Calculated properties

1. hexagonal cesium tin antimonide (CsSnSb) [P63mc, No. 186], Si atom occupying a Sb lattice site, 1 in every 8 substituted: MACE-MPA-0 (machine-learned potential) substitution energy E_sub 1.22 eV
2. Rh3Co [P63/mmc], neutral Co vacancy, 24-atom cell: DFT-HSE06 (remark: doubtful: the run may have ended in a false, metastable or unconverged electronic or spin state) total spin moment per cell 23.04 μB